Calculated properties

PBE+D3(BJ) gives NaSb$_2$NbO$_6$ (#99) (remark: doubtful) a shortest Sb–neighbor distance in the first coordination shell of 1.993 Å.

PBEsol predicts that AlIn$_6$As$_5$Sb$_2$ (#8) has a shortest Sb–neighbor distance in the first coordination shell of 2.670 Å and a longest center-to-vertex distance in the Sb coordination polyhedron of 2.808 Å.

PBEsol gives AuSn8Sb (C222) (+1.5% biaxial strain in the (010) plane) (remark: doubtful: the k-mesh, or the interpolation on it, may be too coarse) a shortest Sb–neighbor distance in the first coordination shell of 3.077 Å and a longest center-to-vertex distance in the Sb coordination polyhedron of 3.211 Å.

PBEsol predicts that Al$_5$GaSb$_6$ (#6) has a shortest Sb–neighbor distance in the first coordination shell of 2.651 Å and a longest center-to-vertex distance in the Sb coordination polyhedron of 2.674 Å.

PBEsol gives ordered AlSb$_{0.25}$P$_{0.25}$As$_{0.5}$ (#6) a shortest Sb–neighbor distance in the first coordination shell of 2.585 Å and a longest center-to-vertex distance in the Sb coordination polyhedron of 2.612 Å.